| Compound | Symmetry | Case | Theory | Remark | Result |
|---|---|---|---|---|---|
| CuPd3Au2Sn8 | #6 | - | PET-OMat-S (machine-learned potential) | without LO-TO splitting | top zone-centre optical mode 174 cm⁻¹ |
| Ni6BBi2 | #225 | under uniaxial strain of +0.5% in the [110] direction | PBEsol | - | V/N 12.8 Å³ per atom |